r²SCAN predicts that Er on In's site in ZnInGaO4 [R3m] (ordered model, neutral) has an off-centre shift of erbium relative to the lattice site of 0.15 Å. transition-state theory on ωB97M-V//r2SCAN+rVV10 predicts that the reaction [C4H9O3P]H* + Hf(OtBu)4 → [C4H9O3P]Hf(OtBu)3* + tBuOH (Hf(OtBu)4 = tetrakis(tert-butoxo)hafnium) at a full inhibitor layer of butylphosphonic acid (bound by BuPO3H2 + OH* → PC4H10O3* + H2O; 3.4 per nm²) on amorphous SiO$_2$ with 4.1 OH/nm² (1.45 nm² surface unit cell, gas-phase pressure of 10 Pa) (remark: not checked against measurements; a chelated product may be lower; crowded by its periodic images; from a constrained structure, not a true saddle; one patch of a glass that a learned potential made; the slab has a lower form; the top may be a constrained point on the way into the layer; with estimated vibrations) has a log10 of the net rate per site in s⁻¹ at 150 °C, ignoring competing reactions of 1.8, a log10 of the net rate per site in s⁻¹ at 250 °C, ignoring competing reactions of -0.2 and a log10 of the net rate per site in s⁻¹ at 350 °C, ignoring competing reactions of -1.5.